Computed values

r²SCANh gives ordered Mg0.25Cd0.5Zn0.25Se (I-4) a calculated band gap Eg of 2.29 eV.
DFT-HSE06 gives Cs2GeCl6 (caesium hexachlorogermanate) (Fm-3m) a calculated band gap Eg of 3.46 eV.
DFT-r2SCAN gives Au3 Ba1 In3 (Pmmn) a calculated band gap Eg of 0.00 eV.
DFT (LDA) gives Au1 Ba1 Sn3 (I4mm) a calculated band gap Eg of 0.00 eV.
DD-r²SCANH with spin-orbit coupling predicts that Ag2 Ge1 Mg1 S4 (I-4) has a calculated band gap Eg of 2.87 eV.
DFT-r2SCAN gives Cu8 Ge4 Hg3 Ru1 S8 Te8 (Imm2) a calculated band gap Eg of 0.00 eV.
DFT-HSE06 predicts that Ba1 O6 Se2 Zn1 (P21/c) has a calculated band gap Eg of 5.24 eV. When Ba1 O6 Se2 Zn1 (phase not stated) is measured, the optical gap is 3.8 eV (monoclinic).
DFT-HSE06 predicts that BaCrF5 (P212121) has a calculated band gap Eg of 5.87 eV.